DFT results

MgHg3SeSTe2 [Cm, no. 8] was studied in BLYP (remark: doubtful: it includes the strain energy of another functional's geometry), where its formation energy from the elements equals -0.5 eV/atom.
Ni6Ga2In [C2/m, no. 12] was studied in WC (remark: doubtful: it includes the strain energy of another functional's geometry), where its formation energy from the elements equals -0.1 eV/atom.
Experiment gives Zn2P2O7 (C2/c) a formation enthalpy of -600 kcal/mol (single crystal, 298.15 K). Within GGA-PBEsol, Zn2P2O7 [P21/c] is found to have a formation energy from the elements of -2.1 eV/atom.
Au2CdGeSe4 [Amm2, no. 38] was studied in SCAN (remark: doubtful: it includes the strain energy of another functional's geometry), where its formation energy from the elements equals -0.1 eV/atom.
PdSi3 [Pmmn, no. 59] was studied in r²SCAN, where its formation energy from the elements equals 0.1 eV/atom.
Ta4AlGa [Cmmm] was studied in r²SCAN, where its formation energy from the elements equals -0.1 eV/atom.
Ca2LaPt2PdPb3 [Amm2, no. 38] was studied in LDA (remark: doubtful: it includes the strain energy of another functional's geometry), where its formation energy from the elements equals -0.8 eV/atom.
Within r²SCAN, Zr2In2C [R-3m, no. 166] is found to have a formation energy from the elements of -0.7 eV/atom.
Within GGA-PBEsol, TaPt3 [I4/mmm, no. 139] is found to have a formation energy from the elements of -0.7 eV/atom.
MgNi2Ga [P42/mmc, no. 131] was studied in SOGGA, where its formation energy from the elements equals -0.3 eV/atom.
Within LDA, SrNiGa6 [P4/mmm, no. 123] is found to have a formation energy from the elements of -0.4 eV/atom.
Ni5PtCu10 [Cmmm] was studied in TM (remark: doubtful: it includes the strain energy of another functional's geometry), where its formation energy from the elements equals 0.0 eV/atom.